First-principles data

a superlattice of alternating (110) layers of perovskite SrTiO3 and SrHfO3 (layer thicknesses of 3 and 1 cation planes, stress-free P21 structure) was studied in r2SCAN+rVV10 (remark: not checked against measurements), where its average Sr bond length equals 2.732 Å, its min. Sr bond length equals 2.545 Å, its effective CN of Sr atoms equals 10.6, its maximum atomic displacement of Sr relative to its ideal position equals 0.14 Å, its average Ti bond length equals 1.949 Å and its min. Ti bond length equals 1.835 Å.